Simulation summary

Compound & Symmetry & System & Method & Magnetization M [Bohr magnetons per atom] \\
\hline
orthorhombic Mn3FeCo2Ni6 & Pmm2 & -1% biaxial strain in the (001) plane & HISS & 1.81 \\
tetragonal Sr2Au2CoO2Se2 & I4/mmm & - & DFT-LDA & 0.25 \\
orthorhombic Fe5Pt6Mn & Cmmm & - & WC & 1.70 \\
Ti2Pt6B & Fm-3m & - & GAM & 0.31 \\